ZrGeSeS3 (Cmc2_1, No. 36) / r2SCAN with spin–orbit coupling / energy separation of the spin-split valence bands: 21 meV / spin-splitting coefficient αVB: 0.23 eV Å / conduction-band spin splitting Δc: 0.00 meV